Computed values

Ru<sub>3</sub>CN<sub>2</sub> (Amm2, No. 38) by r2SCAN => ρ<sub>calc</sub> 8.921 g/cm3, mean nearest-neighbour (NN) spacing 1.961 Å, length of lattice vector a 2.724 Å, lattice parameter b 9.698 Å, cell parameter along the c axis 4.838 Å, mean first-shell distance at the Ru site 2.108 Å